Simulation summary

amorphous In-Ga oxide (In:Ga = 2:1), metal atom (of those within 4 Å) whose 1s level changes most at interstitial H (charge +1)
functional: LAK on r2SCAN geometries
remark: such values missed their lab check; a learned potential made the glass; some sites include a lasting rearrangement of the glass
mean absolute ⁷¹Ga quadrupolar coupling constant C_Q over 14 sites where that atom is Ga: 21.3 MHz
absolute ⁷¹Ga C_Q (lowest of 14 sites where that metal is Ga): 14.5 MHz
max abs(C_Q) of ⁷¹Ga for 14 sites with Ga as that atom: 27.5 MHz
site-to-site variation (1σ) in the magnitude of the ⁷¹Ga nuclear quadrupole coupling constant C_Q among 14 gallium sites: 4.1 MHz
mean absolute value of the quadrupole coupling C_Q of ⁷¹Ga at the 7 sites bonded to 4 O atoms: 19.0 MHz
mean absolute value of the quadrupole coupling C_Q of ⁷¹Ga at the 4 sites bonded to 5 O atoms: 22.7 MHz

a-GaZnO (Ga:Zn = 5:1), nearest metal to an H on metal at an O vacancy holding two H (charge +2)
functional: DFT-r2SCAN
remark: such values missed their lab check; a learned potential made the glass
mean absolute ⁷¹Ga quadrupolar coupling constant C_Q over 8 sites where that atom is Ga: 19.9 MHz
absolute ⁷¹Ga C_Q (lowest of 8 sites where that metal is Ga): 13.5 MHz
max abs(C_Q) of ⁷¹Ga for 8 sites with Ga as that atom: 33.6 MHz
site-to-site variation (1σ) in the magnitude of the ⁷¹Ga nuclear quadrupole coupling constant C_Q among 8 gallium sites: 7.2 MHz